DFT (PBEsol) predicts that trigonal MoSi5C6 in P3m1 has a C33 of 510.4 GPa, a C44 of 117.1 GPa, a Poisson's ratio νH in the Hill approximation of 0.224, a vL (polycrystal) of 10.33 km/s, a transverse elastic wave velocity in the polycrystal of 6.158 km/s and a Debye temperature from elastic constants of 920.6 K. DFT (PBEsol) predicts that rhombohedral Sr2AuO2Br in R-3m has a C33 of 83.32 GPa, a C44 of 14.09 GPa, a Poisson's ratio νH in the Hill approximation of 0.348, a vL (polycrystal) of 3.592 km/s, a transverse elastic wave velocity in the polycrystal of 1.734 km/s and a Debye temperature from elastic constants of 204.9 K. DFT (PBEsol) predicts that trigonal TiHfV2N4 in P3m1 has a C33 of 538.7 GPa, a C44 of 112.0 GPa and a Poisson's ratio νH in the Hill approximation of 0.368. rVV10 predicts that ScGeSbSe4 in R3m has a C33 of 47.19 GPa, a C44 of 24.12 GPa and a Poisson's ratio νH in the Hill approximation of 0.255. HSE06 hybrid DFT gives CrNi3Zn2 in P4/mmm a C33 of 245.5 GPa, a C44 of 114.6 GPa, a Poisson's ratio νH in the Hill approximation of 0.314, a vL (polycrystal) of 5.747 km/s, a transverse elastic wave velocity in the polycrystal of 2.995 km/s and a Debye temperature from elastic constants of 443.7 K. HSE06 hybrid DFT predicts that trigonal Pb2SiGe2C in P3m1 has a C33 of 122.5 GPa, a C44 of 30.31 GPa, a largest normal-mode wavenumber at the simulation cell's Brillouin-zone center of 598.5 cm⁻¹, an E_mix (ref. Pb2SiGe3 and Pb2SiC3, both P3m1) of 88.09 meV atom⁻¹, a Poisson's ratio νH in the Hill approximation of 0.271 and a vL (polycrystal) of 3.917 km/s. HISS gives MgSc3Pd2 in P4/mmm a C33 of 103.8 GPa, a C44 of 50.62 GPa, a Poisson's ratio νH in the Hill approximation of 0.263, a vL (polycrystal) of 5.225 km/s, a transverse elastic wave velocity in the polycrystal of 2.963 km/s and a Debye temperature from elastic constants of 363.4 K. DFT (PBEsol) gives tetragonal ScZr4NbSi4 in P4/m a C33 of 212.0 GPa, a C44 of 116.8 GPa, a Poisson's ratio νH in the Hill approximation of 0.231, a vL (polycrystal) of 6.842 km/s, a transverse elastic wave velocity in the polycrystal of 4.049 km/s and a Debye temperature from elastic constants of 511.5 K. DFT-LDA gives tetragonal Sn8PbSi in I-4 a C33 of 75.31 GPa, a C44 of 35.79 GPa, a Poisson's ratio νH in the Hill approximation of 0.249, a vL (polycrystal) of 3.720 km/s, a transverse elastic wave velocity in the polycrystal of 2.152 km/s and a Debye temperature from elastic constants of 224.6 K. DFT (PBEsol) gives tetragonal YSc3Ag4 in P4/mmm a C33 of 112.2 GPa, a C44 of 41.33 GPa, a Poisson's ratio νH in the Hill approximation of 0.345, a vL (polycrystal) of 4.347 km/s, a transverse elastic wave velocity in the polycrystal of 2.114 km/s and a Debye temperature from elastic constants of 259.3 K. DFT (PBEsol) predicts that CaSc2AlO in P4/mmm has a C33 of 169.5 GPa, a C44 of 62.84 GPa, a direction-averaged Drude plasma frequency of 2.889 eV, a Drude plasma frequency for light polarized in the basal plane of 3.061 eV, a c-axis Drude plasma frequency of 2.509 eV and an orientation-averaged ρλ product of 20.50 10⁻¹⁶ Ω m². DFT (PBEsol) predicts that hexagonal NbMoRuC in P-6m2 has a C33 of 495.7 GPa, a C44 of 83.71 GPa, a Poisson's ratio νH in the Hill approximation of 0.313, a vL (polycrystal) of 6.734 km/s, a transverse elastic wave velocity in the polycrystal of 3.516 km/s and a Debye temperature from elastic constants of 497.2 K.